Computed values

With DD-RSH-CAM, we obtain for the Cl interstitial in ordered In₀.₂₅Al₀.₇₅P (P4̄3m, no. 215) (alloy with ordered site occupancies) (remark: a lower state may be missing; the guest may have taken a host atom's site; a charge may not be stable; a further charge may be stable; this method missed its lab check) a highest stable charge of 3 e.
With PBEsol on r²SCAN geometries, we obtain for one impact of a neutral 35 eV Ar atom on bare a-InGaZnO₄ (0° incidence, aimed 0.1 Å from the midpoint of the widest opening between the uppermost atoms, line of flight 1.13 Å from an O atom lying 1.8 Å beneath the top and 1.83 Å from a Zn atom lying 2.4 Å beneath the top, T_slab = 0 K, at the force maximum on the projectile) (remark: not checked against measurements; one trajectory, not a mean; a learned potential made the glass) a potential energy (relative to the slab at rest and the projectile far away) of 17.89 eV.
Calculations on a single P adatom on bare CoSi2(111), ending in a Si-Co-Si trilayer with r²SCAN+rVV10 (remark: not checked against measurements) yield an adsorption energy from the free atom (negative if bound) of -4.175 eV.
With HSE06, we obtain for an added As atom (bonded to 3 Si at 2.39 to 2.42 Å; 0.5 Å into the Si from the interface) at a Si dangling bond (backed by three Si, a model of the Pb1 centre) with As in place of the Si (charge 0; 0.5 Å into the Si from the interface) in a stack of SiO₂ film on the Si(001) substrate (remark: one small model of the interface) an intrinsic-atomic-orbital (IAO) charge of As (ground state) of -0.25 e.
With HSE06 on r²SCAN geometries, we obtain for an O atom (bonded to 4 In; 2.91 Å from the defect) at interstitial H (charge +1; as a hydroxyl; nearest metals Zn at 2.4 Å, Zn at 2.4 Å, In at 2.5 Å, In at 2.6 Å and In at 2.7 Å) in amorphous In-Ga-Zn-O (In:Ga:Zn = 2:1:3) (remark: such values missed their lab check; a learned potential made the glass) a quadrupole coupling C_Q of ¹⁷O of -0.85 MHz.
Calculations on N on the O site paired with Nb on the Hf site in monoclinic HfO₂ (P2₁/c, no. 14) (0 charge state, on the oxygen site with 4 hafnium neighbors between 2.14 and 2.25 Å) with r2SCAN yield a Bader charge of O (one atom 4.7 Å from the defect's centre) of -1.29 e.
With HSE06, we obtain for a regular Si atom (as a self-trapping site) near the interface of La-doped HfO2/SiO2 on Si(001) (in amorphous HfO₂, 0.6 Å from the first SiO₂/HfO₂ interface (interface 2), site coordinated by 4 O) (remark: one site in one model) a net spin moment (charge state 0) of 0.00 μB.
With PBE0-D3(BJ) on r²SCAN+rVV10 geometries, we obtain for the reaction C=C + HBr → C(Br)-CH of one molecule with one C=C bond in hydrogenated amorphous carbon with 36 atomic percent hydrogen (simulated as C₉₆H₅₄) (averaged over 3 representative bonds) (remark: the same calculation in r2SCAN+rVV10 missed its lab check on reaction energies; the glass is a bond-switching model; many such bonds gave no path) a reaction energy (from the free gas and the empty glass, negative if favourable) of 1.12 eV.
With r2SCAN, we obtain for In diffusing by the vacancy mechanism in RhSi (Pnma, no. 62) (Si sublattice, paired with V_Si, lattice parameters b < a < c) (remark: this method missed its lab check) an activation energy of diffusion at a fixed vacancy concentration of 0.91 eV.
Calculations on Si2H6 adsorbed on bare Pd(111) (coverage 0.95 per nm², reacted: split into 2 × SiH (on Pd) and 4 × H (on Pd), 4 Si-H and 1 Si-Si bonds opened) with r²SCAN+rVV10 (remark: some Bader basins are ill defined) yield a net Bader charge on the adsorbate's original atoms of 2.04 e.
Calculations on the band of the O-H stretch of OH bonded to two Al (the higher in wavenumber of 2 such; 3 modes per cell) at the reacting site before the step Ru(chd)(CO)3 → Ru(chd)(CO)2* + CO (chd = 1,3-cyclohexadiene) on hydroxylated α-Al₂O₃(0001) surface with 15.3 bridging OH groups per nm² (1.4 nm² supercell) with r²SCAN+rVV10 (remark: not checked against measurements) yield an infrared intensity (per cell, field normal to the surface) of 36 km/mol.
Calculations on P at the coincidence-site interface joining W(001) to TiN(001) (1 solute per 0.80 nm², 8:9 surface unit cell match, twist angle 45°, TiN strain -0.2% and -0.2%) with r2SCAN (remark: this method missed its lab check; an idealized interface, with no sites tried inside the TiN) yield a Rice-Wang change in the work of separation per solute atom (negative if embrittling) (solute on the TiN fracture surface) of 1.82 eV and a change in the work of separation per area (solute on the TiN fracture surface) of 0.36 J/m².
With rev-vdW-DF2, we obtain for cyclo[C(CH3)(O)CHCCCH] adsorbed on Rh(100) a shortest bond from adsorbate O to surface Rh of 2.13 Å, a shortest bond from adsorbate C to surface Rh of 2.03 Å, a longest C-C bond length within the adsorbate of 1.55 Å and a C-O bond length within the adsorbate of 1.49 Å.
Calculations on a substitutional Pt impurity paired with the C interstitial in c-Si (spin magnetic moments of 1 and 0 μB in charge states +1 and 0, respectively, metastable in charge state 0) with DD-r²SCAN (remark: the same atoms are lower as another defect) yield a mass-weighted displacement ΔQ between the charge states (+1/0) of 1.00 amu^½ Å and a largest displacement of an atom between the charge states (+1/0) of 0.06 Å.
Calculations on the transition state of the gas-phase silylation Mo((CH3)3CN)2Cl2 + Si2H6 → Mo((CH3)3CN)2(SiH3)Cl + SiH3Cl (reaction path with spin multiplicity 1) with ωB97X-D3(BJ) yield a Si-Cl distance (forming bond) of 2.59 Å and a Si-Cl Mayer bond order (forming bond) of 0.34.
With RPBE ΔSCF on r²SCAN+rVV10 geometries, we obtain for a C atom (in C12H30N4W; bonded to N and 3 C; one of 2 alike) of reacted W(NtBu)2(NMe2)2 (split into C10H24N3W (on N and Ta) and C2H6N (on Ta)) on clean c-TaN(100) with a distorted structure (adsorption density 0.65 nm⁻²) (remark: not checked against measurements; the thin slab distorts; the surface is metastable, as it has a lower form; the slab is probably too thin, so it may be 0.4 eV off; other products may be lower; the hole is probably overscreened in this small cell) a core-level C 1s binding-energy shift (relative to C bonded to N and 3 C in gaseous W(NtBu)2(NMe2)2, after adding the adsorbate-free surface's work function) of -1.09 eV.